{"compound": "SnZnCu₁₄", "space_group": "No. 38", "system": "neutral missing copper atom (V_Cu) (site 1 of 7), 48 atoms per supercell", "method": "r2SCAN meta-GGA", "mean outward shift of the defect site's first shell of neighbours [Å]": -0.027, "largest shift of a host atom [Å]": 0.068}
{"compound": "PdV (110)", "space_group": "No. 123", "system": "film thickness 3.8 Å", "method": "MEAM (force field)", "surface energy [J/m2]": 2.37}
{"compound": "YNiSn", "space_group": "P-62m", "system": "(10-10) surface, 12.5 Å film", "method": "DFT-LDA", "work function [eV]": 3.52}
{"compound": "SnPt₅", "space_group": "No. 65", "system": "neutral missing platinum atom (V_Pt) (site 1 of 3), Sn-rich case, periodic cell with 36 atoms", "method": "DFT (PBEsol)", "defect formation energy [eV]": -0.12}
{"compound": "CdZnI4", "space_group": "P-4m2", "system": "Li substituting for Zn, 1 in 4", "method": "r2SCAN+D3(BJ)", "lattice constant a [Å]": 4.256, "lattice constant c [Å]": 12.72, "mean distance from the doped site to its 4 nearest neighbours [Å]": 2.720, "change in volume per atom [%]": -0.289}
{"compound": "Ta4W5", "space_group": "I4/mmm", "system": "(101) surface, 6.1 Å film", "method": "r2SCAN+SOC", "work function [eV]": 4.10}
{"compound": "Pd₂Ca₄N", "space_group": "No. 139", "system": "neutral nitrogen self-interstitial (Nᵢ), 35 atoms per supercell", "method": "HSE12s", "density of states within about 0.4 eV of the Fermi level [states/eV per atom]": 0.313}
{"compound": "AgYSi (010)", "space_group": "No. 62", "system": "film thickness 8.3 Å", "method": "HSE06 hybrid DFT", "density of states within about 0.2 eV of the Fermi level [states/eV per atom]": 0.149}
{"compound": "InAg₂Y₅", "space_group": "No. 140", "method": "r2SCAN+D3(BJ)-ATM", "density of states within about 0.4 eV of the Fermi level [states/eV per atom]": 1.095}
{"compound": "Pb3SnSe4", "system": "(110) film, about 12 Å thick ({100} on the underlying cubic axes), with Cd for the outermost Sn", "method": "DFT (PBEsol)", "mean distance to the nearest neighbour [Å]": 2.832, "height between the outermost atoms [Å]": 9.158, "distance from a replaced site to the nearest atom of the rest of the film [Å]": 2.679}
{"compound": "Pt₄Rh (101̄1)", "space_group": "No. 166", "system": "film thickness 4.8 Å", "method": "DFT-LDA", "work function [eV]": 5.85}
{"compound": "AlTaTi₂C₂", "space_group": "No. 164", "system": "cadmium atom occupying an aluminum lattice site (Cd_Al), doped with 25% cadmium", "method": "r2SCAN meta-GGA", "density of states within about 0.4 eV of the Fermi level [states/eV per atom]": 0.357}
{"compound": "Ir₂Lu₅ (001)", "space_group": "No. 15", "system": "film thickness 7.0 Å", "method": "HSE06 hybrid DFT", "remark": "doubtful: it includes the strain energy of another functional's geometry", "surface energy [J/m2]": 1.30}
{"compound": "Pd₉SrBa₂", "space_group": "No. 12", "system": "neutral missing barium atom (V_Ba), 36 atoms per supercell", "method": "HSE06 hybrid DFT", "remark": "doubtful: the average over energy may be far from the value at the Fermi level itself, and can even change the other way", "density of states within about 0.4 eV of the Fermi level [states/eV per atom]": 0.605}
{"compound": "Zn₅S₂SeTe₂ (010)", "space_group": "No. 8", "system": "film thickness 8.1 Å", "method": "r2SCAN+rVV10", "surface energy [J/m2]": 0.48}
{"compound": "ScAuZnAl", "space_group": "F-43m", "system": "(110) surface, 6.8 Å film", "method": "HSE06 hybrid DFT", "density of states within about 0.2 eV of the Fermi level [states/eV per atom]": 0.424}